Computed values

## tetragonal Ag2CdSiTe4 in I-42m
DFT (r2SCAN) results
lowest q = 0 optical phonon frequency ν_opt (minus sign if imaginary): 28.49 cm⁻¹
mean phonon thermal conductivity κ_ph at a temperature of 300 K: 1.105 W/mK
basal-plane (⊥ c) lattice thermal conductivity at T = 300 K: 1.155 W/mK
lattice thermal conductivity κ_L along c at 300 K: 1.006 W/mK
orientation-averaged phonon thermal conductivity at 300 K for isotopically pure material: 1.121 W/mK

## tetragonal ordered Mg0.25Zn0.75O in P-4m2, with the lattice vectors of CdZn3O4
DFT-PBEsol results
lowest q = 0 optical phonon frequency ν_opt (minus sign if imaginary): 106.1 cm⁻¹

## trigonal Be3Cu5S6Se2 in P3m1
DFT-PBEsol results
lowest q = 0 optical phonon frequency ν_opt (minus sign if imaginary): 31.17 cm⁻¹

## BeSiP2 in Pna21
SevenNet-0 (machine-learned potential) results
lowest q = 0 optical phonon frequency ν_opt (minus sign if imaginary): 122.0 cm⁻¹

## orthorhombic VRu2 in Immm, ε_biax = -0.8% in the (100) plane
DFT-PBEsol results
lowest q = 0 optical phonon frequency ν_opt (minus sign if imaginary): 96.03 cm⁻¹

## monoclinic P4O2S2TeSe in Cm
rVV10 results
lowest q = 0 optical phonon frequency ν_opt (minus sign if imaginary): -410.3 cm⁻¹

## Pb3SnSe4 in R-3m
DFT (LDA) results
lowest q = 0 optical phonon frequency ν_opt (minus sign if imaginary): 31.11 cm⁻¹

## Al2GeSe in I-42d, +3% biaxial strain in the (001) plane, other dimensions held
DFT-PBEsol results
lowest q = 0 optical phonon frequency ν_opt (minus sign if imaginary): 87.47 cm⁻¹

## Zr5Pt3 in P-4m2
DFT (r2SCAN) results
lowest q = 0 optical phonon frequency ν_opt (minus sign if imaginary): 72.32 cm⁻¹

## trigonal As5P3 in P3m1, +3% [11-20] uniaxial strain
rVV10 results
lowest q = 0 optical phonon frequency ν_opt (minus sign if imaginary): 78.20 cm⁻¹

## Mg2ZnCdPt2O8 in Imm2
DFT (r2SCAN) results
lowest q = 0 optical phonon frequency ν_opt (minus sign if imaginary): 113.8 cm⁻¹
orientationally averaged electronic relative permittivity ε_r,∞: 4.936
directionally averaged long-wavelength refractive index: 2.222

## rhombohedral ordered In0.8Al0.2N in R3m, -4.5% [1-100] uniaxial strain
optPBE-vdW results
lowest q = 0 optical phonon frequency ν_opt (minus sign if imaginary): 49.42 cm⁻¹